According to HISS, BaCa2Bi2 (space group P-3m1) has a hole mass (harmonic mean over directions) of 0.353 m_e.
At the r²SCAN level, Sr2PbS4 (space group P21/m) shows a hole mass (harmonic mean over directions) of 0.615 m_e.
According to PBEsol+D3(BJ), CsKAgAs (space group Ama2) has a hole mass (harmonic mean over directions) of 2.095 m_e.
According to PBEsol+D3(BJ), GaAl3PSb3 (space group Cm) has a hole mass (harmonic mean over directions) of 0.158 m_e.
At the r2SCAN+rVV10 level, MnPd2O6 (space group P-31m) shows a hole mass (harmonic mean over directions) of 3.065 m_e and a largest spin moment on one atom of 2.683 μB.
At the r2SCAN+rVV10 level, Ba4N2HI (space group R-3m) shows a hole mass (harmonic mean over directions) of 1.389 m_e.
At the OFR2 level, Cd3MgSeTe3 (space group Pmm2) shows a hole mass (harmonic mean over directions) of 0.271 m_e.
According to r²SCAN, BaSrBiBr (space group R-3m) (remark: doubtful) has a hole mass (harmonic mean over directions) of 3.033 m_e.